Mo3Se4 (space group R-3), Ti substituting for Mo, 1 in 12 by vdW-DF-C09 → calculated energy separation between the highest filled and lowest empty states 0.000 eV
chalcopyrite silver gallium selenide, Re substituting for Ag, 25% Re-doped by r²SCAN+D3(BJ)-ATM → calculated energy separation between the highest filled and lowest empty states 0.000 eV
Be2SSe (space group I-42d), Sb substituting for S, 1 of 8 replaced by DD-RSH-CAM → calculated energy separation between the highest filled and lowest empty states 0.000 eV
zirconium monosulfide (ZrS) (space group I4_1md), Ti substituting for Zr, 1 of 18 replaced by evGW0@r²SCAN (remark: doubtful) → calculated energy separation between the highest filled and lowest empty states 0.124 eV
FH4MnO5P (space group P-1), neutral H vacancy (site 4 of 4), cell size N_atoms = 24 by DFT-HSE06 → calculated energy separation between the highest filled and lowest empty states 2.283 eV, M_tot per cell 9 μ_B, highest spin magnetic moment among all atomic sites 4.441 μ_B
BaITe (space group C2/m), S substituting for I, 1 of 10 replaced by r²SCAN+D3(BJ) → calculated energy separation between the highest filled and lowest empty states 0.000 eV
Al2Ga5N7 (space group Imm2), As substituting for N (site 4 of 4), 14.3% As-doped by DFT-HSE06 (remark: doubtful: the k-mesh, or the interpolation on it, may be too coarse) → calculated energy separation between the highest filled and lowest empty states 0.027 eV
iron disilicide (FeSi2) (space group Cmce), Nb substituting for Fe (site 2 of 2), 1 of 16 replaced by DFT-PBEsol → calculated energy separation between the highest filled and lowest empty states 0.052 eV
B2GaP3 (space group P3m1), Mg substituting for Ga (site 1 of 2), 1 of 8 replaced by DFT-HSE06 → calculated energy separation between the highest filled and lowest empty states 0.000 eV
tetragonal indium sulfide, Pb substituting for In (site 2 of 3), 1 of 16 replaced by DFT-PBEsol → calculated energy separation between the highest filled and lowest empty states 0.000 eV
silicon diselenide (SiSe2) (space group P2_1/c), Pb substituting for Si (site 2 of 2), 1 of 8 replaced by DFT-HSE06 → calculated energy separation between the highest filled and lowest empty states 1.514 eV
sulfur trioxide (SO3) (space group P2_1/c), Sn substituting for S, 1 of 8 replaced by GW (G0W0@r²SCAN) → calculated energy separation between the highest filled and lowest empty states 3.974 eV